DFT results

the third intermediate in the aqueous cleavage of the Si-O bond of SiF3-OSi(OH)3 (a cluster model of SiO2) by water (1 further explicit water, in pure water, associative path; at this point: adduct) was studied in B3LYP-D4/C-PCM, where its interatomic distance r(Si-O) for the bond to the departing group equals 1.885 Å.
The etch step (*Si)(*SiH)Si(OH)2 + H2O(g) + NH3(g) → (*SiH)Si(OH)3 + *SiH + NH3(g) (H2O breaking the Si-Si back bond, with NH3 as the proton's relay; once the site has reacted with 1 H2O) on (110)-oriented silicon in which every top surface atom carries one H atom (simulation cell of 1.25 nm²) was studied in r2SCAN+rVV10 (remark: this method missed its lab check on barriers; the saddle covers only part of the step), where its ΔE‡ relative to the adsorbed reactants equals 0.52 eV, its E_TS (relative to separated reactants) equals -0.51 eV and its energy barrier for the back reaction from the adsorbed product complex equals 1.21 eV.
Within RPBE, Ti segregated at the Σ9 (114)[1-10] symmetric tilt grain boundary in fcc Rh (area per solute atom of 1.23 nm²) (remark: only its sign in r2SCAN was checked against measurements; the fracture surfaces are metastable) is found to have a Rice-Wang change in work of separation per solute atom, solute at its most stable site on either fracture surface (negative if embrittling) of -0.25 eV.
Within rev-vdW-DF2, H2O adsorbed on Ru(10-15) precovered with 5.9 C2H5 per nm² (1.35 nm² cell) (remark: this method missed its lab check on clean surfaces; the layer has a lower arrangement that the search missed; the search may have missed a lower arrangement of the layer) is found to have an E_ads (negative if bound) of -0.34 eV.
Within r2SCAN+rVV10//rev-vdW-DF2, the HI* → H* + I* elementary step on the (112) facet of tetragonal MoSi2 (Si termination, 6.5 I/nm² precoverage) (in-plane cell area 1.24 nm²) (remark: the same calculation in rev-vdW-DF2 missed its lab check on clean surfaces' barriers; the surface itself rearranges; the layer rearranges into a lower form than its reference; the layer rearranges into a higher form than its reference, and a lower one may exist; the layer has a lower arrangement that the search missed) is found to have an activation barrier for the back reaction starting from separately adsorbed products of 1.07 eV.
The etch step (*O)2Si(OH)2 + H2O(g) + H2O(g) → (*O)Si(OH)3 + *OH + H2O(g) (H2O breaking the Si-O back bond, with a second H2O as the proton's relay; once the site has reacted with 1 H2O) on α-quartz SiO2(10-10) with 7.6 vicinal silanols per nm² (simulation cell of 1.31 nm²) was studied in HSE06-D3(BJ)//r2SCAN+rVV10 (remark: not checked against measurements; a better way to the gas may need less), where its desorption energy of the gas-phase product equals 0.45 eV.
Within PBE0-D3(BJ) on r2SCAN+rVV10 geometries, the reaction Ge-Se + NH3 → Ge-NH2 + H-Se of one molecule with one Ge-Se bond in amorphous GeSe2 (mean over 3 typical bonds) (remark: barely checked against measurements; a learned potential made the glass; probably about 0.2 eV too low, to judge by coupled cluster on molecules; a higher saddle may lie on the way; at some sites a higher saddle may lie on the way) is found to have a transition-state energy relative to the gas-phase molecule and pristine glass of 1.22 eV and a ΔE‡ relative to the molecule's lowest minimum beside the bond of 1.30 eV.
Within DFT (r2SCAN), the complex formed by a Mg dopant on a Hf site and a C dopant on an O site in HZO in No. 7 (polar orthorhombic phase, Hf and Zr in alternate (001) planes, charge -1, at a 3-fold site of O, C1 symmetry, atom: the defect's C, with 1 O, 1 Hf, 1 Mg and 2 Zr as neighbours) is found to have an Einstein frequency along the stiffest axis (all other atoms fixed) of 820 1/cm, a ν̃_E (intermediate-stiffness axis, all other atoms fixed) of 544 1/cm and a lowest principal Einstein frequency of the atom with the rest of the lattice held fixed of 431 1/cm.
Within r2SCAN on an unrelaxed geometry taken from a crystal, gaseous Ni(C11H17O2)2 (C11H17O2 has SMILES C=CCCCCC(C(C)=O)=C(C)[O-]) (from the crystal with space group P2/c, 2 formula units per primitive cell) is found to have an E(S = 1) − E(S = 0) of 83 kJ/mol.
Within HSE06 on r2SCAN geometries, an O atom (bonded to 3 Ga at 1.88 Å) in amorphous oxide of Ga and Zn in the atomic ratio 2:1 (quenched structure 3, no defects) (remark: such values missed their lab check; a learned potential made the glass) is found to have a ¹⁷O quadrupole coupling C_Q (eQV_zz/h) of 6.01 MHz.
A Ga atom (bonded to 4 O; 2.98 Å from the defect) at interstitial H (charge -1; as H on metal; nearest metals Zn at 1.7 Å, Ga at 1.8 Å, In at 2.6 Å, Ga at 3.0 Å and Zn at 3.0 Å) in amorphous indium gallium zinc oxide with an atomic ratio of In:Ga:Zn = 2:1:3 was studied in LAK on r2SCAN geometries (remark: such values missed their lab check; a learned potential made the glass; usually not the lowest form at this charge), where its ⁷¹Ga quadrupole coupling constant (C_Q) equals 14.0 MHz.
Within PBEsol ΔSCF on HSE06 geometries, a Ge atom (bonded to 2 Si at 2.36 to 2.38 Å and 2 Ge at 2.42 to 2.43 Å; 3.3 Å from the defect's centre; 7.6 Å into the Si0.5Ge0.5 from the other interface) at interstitial H (charge +1; 8.3 Å into the Si0.5Ge0.5 from the interface) in a stack of Si0.5Ge0.5(001)/SiO2 heterostructure with the Si0.5Ge0.5 epitaxially strained to Si (remark: atoms' shifts narrowly missed their lab check; one small model of the interface; the alloy is an ordered stand-in) is found to have a shift in the germanium 2p core-electron binding energy from its mean inside the pristine Si0.5Ge0.5 of 0.36 eV, an initial-state part of ΔE_B(Ge 2p) w.r.t. the mean E_B of interior sites in Si0.5Ge0.5 with the defect absent of 0.35 eV and a core-hole relaxation part of the Ge 2p chemical shift with respect to the mean line inside the defect-free Si0.5Ge0.5 of 0.01 eV.
Within RPBE on r2SCAN geometries, Os diffusing by the vacancy mechanism in hexagonal tungsten carbide in No. 187 (on the C sublattice, in a pair with one C vacancy) (remark: not checked against measurements; the host rearranges differently round the pair and the lone vacancy) is found to have an impurity–vacancy binding energy (positive if attractive) of 1.43 eV.
An H atom (neighbours Zn at 1.69 Å (which has 3 O), Zn at 1.81 Å (4 O); nearest O at 2.52 and 2.56 Å) at an O vacancy holding two H (charge 0; as two H on metals; the missing O was bonded to 1 In and 3 Zn; nearest metals In at 2.0 Å, Zn at 2.1 Å, Zn at 2.1 Å, Zn at 2.3 Å and In at 3.3 Å) in amorphous oxide of In and Zn in the atomic ratio 1:3 was studied in DFT (r2SCAN) (remark: such values missed their lab check, which had only other elements; a learned potential made the glass; the sign means little, as η is near 1), where its ²H quadrupole coupling constant C_Q equals -0.030 MHz and its asymmetry parameter of the nuclear quadrupole interaction equals 0.96.
Pd diffusing by the vacancy mechanism in cubic OsAl in No. 221 (at an Os lattice site with a paired Os vacancy, rich limits bounded by the pure elements or by spontaneously forming vacancies, no competing compounds included) was studied in optB86b-vdW on r2SCAN geometries (remark: the same calculation in r2SCAN missed its lab check; an upper bound; diffusion in real samples may be far faster), where its activation energy of diffusion with equilibrium vacancies, Os-rich equals 4.12 eV and its activation energy of diffusion with equilibrium vacancies, Al-rich equals 3.38 eV.
Within RPBE//rev-vdW-DF2, the CH3C(CH2)(CH3)N adsorbate on the silicon-terminated (110) face of Mo3Si already covered by 14.8 additional silicon atoms per square nanometer (in-plane cell area 1.35 nm²) (remark: the same calculation in rev-vdW-DF2 missed its lab check on clean surfaces; the surface itself rearranges; an adsorbed state may be short-lived; the layer has a lower arrangement that the search missed) is found to have a reaction energy to form it from the gases CH4, NH3 and H2 of 3.97 eV and a shift in adsorption energy vs. the clean surface (positive if weaker) of -0.02 eV.